When lithium hexafluorobismuthate in #148 is calculated with r2SCAN+rVV10, the highest hole effective mass in any crystal direction is 12.83 m_e, the splitting between the top two valence bands at the VBM is 0.14 eV, the minimum energy separation to the next conduction band for states near the CBM is 5.00 eV and the closest approach in energy of the top valence band to the next lower band around the VBM is 0.00 eV.
We ran r2SCAN+rVV10 on BeInF₅ in #2 and found that its highest hole effective mass in any crystal direction is 10.36 m_e, its splitting between the top two valence bands at the VBM is 0.06 eV, its minimum energy separation to the next conduction band for states near the CBM is 2.49 eV, its closest approach in energy of the top valence band to the next lower band around the VBM is 0.01 eV, its energy separation between the CBM and the opposite-spin conduction band edge is 0.00 eV and its magnitude of the exchange splitting of the valence band edge is 0.00 eV.
We ran r²SCAN on Rb₂CdF₄ in #139 (remark: or more) and found that its highest hole effective mass in any crystal direction is 50 m_e.
We ran r2SCAN+rVV10 on delafossite AgScO₂ in #166 and found that its highest hole effective mass in any crystal direction is 1.27 m_e, its splitting between the top two valence bands at the VBM is 1.13 eV, its minimum energy separation to the next conduction band for states near the CBM is 2.05 eV, its closest approach in energy of the top valence band to the next lower band around the VBM is 1.03 eV, its energy separation between the CBM and the opposite-spin conduction band edge is 0.00 eV and its magnitude of the exchange splitting of the valence band edge is 0.00 eV.
We ran r2SCAN+rVV10 on BiCdO₂Cl in #11 and found that its highest hole effective mass in any crystal direction is 7.52 m_e, its splitting between the top two valence bands at the VBM is 0.69 eV, its minimum energy separation to the next conduction band for states near the CBM is 0.89 eV and its closest approach in energy of the top valence band to the next lower band around the VBM is 0.33 eV.
We ran r2SCAN+rVV10 on gallium oxychloride in #29 and found that its highest hole effective mass in any crystal direction is 9.61 m_e, its splitting between the top two valence bands at the VBM is 0.15 eV, its minimum energy separation to the next conduction band for states near the CBM is 2.94 eV and its closest approach in energy of the top valence band to the next lower band around the VBM is 0.03 eV.
When HgCd₂F₆ in #71 is calculated with r2SCAN+rVV10 (remark: or more), the highest hole effective mass in any crystal direction is 50 m_e.
We ran r2SCAN+rVV10 on thorium titanate in #12 and found that its highest hole effective mass in any crystal direction is 3.77 m_e, its splitting between the top two valence bands at the VBM is 0.48 eV, its minimum energy separation to the next conduction band for states near the CBM is 0.27 eV and its closest approach in energy of the top valence band to the next lower band around the VBM is 0.18 eV.
We ran r2SCAN+rVV10 on BiZnO₂Cl in #11 and found that its highest hole effective mass in any crystal direction is 5.80 m_e, its splitting between the top two valence bands at the VBM is 0.51 eV, its minimum energy separation to the next conduction band for states near the CBM is 0.43 eV and its closest approach in energy of the top valence band to the next lower band around the VBM is 0.00 eV.
When cubic PbZrO3 in Pm-3m is calculated with r2SCAN+rVV10, the highest hole effective mass in any crystal direction is 1.61 m_e, the splitting between the top two valence bands at the VBM is 0.81 eV, the minimum energy separation to the next conduction band for states near the CBM is 1.37 eV and the closest approach in energy of the top valence band to the next lower band around the VBM is 0.00 eV.
When PbPo(BO₃)₂ in #148 is calculated with r2SCAN+rVV10, the highest hole effective mass in any crystal direction is 1.06 m_e, the splitting between the top two valence bands at the VBM is 2.10 eV, the minimum energy separation to the next conduction band for states near the CBM is 0.67 eV and the closest approach in energy of the top valence band to the next lower band around the VBM is 1.97 eV.
When SrCd₂Br₆ in #12 is calculated with r²SCAN, the highest hole effective mass in any crystal direction is 5.17 m_e, the splitting between the top two valence bands at the VBM is 0.18 eV, the minimum energy separation to the next conduction band for states near the CBM is 1.08 eV, the closest approach in energy of the top valence band to the next lower band around the VBM is 0.00 eV, the energy separation between the CBM and the opposite-spin conduction band edge is 0.00 eV and the magnitude of the exchange splitting of the valence band edge is 0.00 eV.
When Rb2HgF4 in I4/mmm is calculated with r²SCAN (remark: or more), the highest hole effective mass in any crystal direction is 50 m_e.
When CaMgSn₂O₆ in #146 is calculated with r2SCAN+rVV10, the highest hole effective mass in any crystal direction is 9.36 m_e, the splitting between the top two valence bands at the VBM is 0.26 eV, the minimum energy separation to the next conduction band for states near the CBM is 3.93 eV and the closest approach in energy of the top valence band to the next lower band around the VBM is 0.03 eV.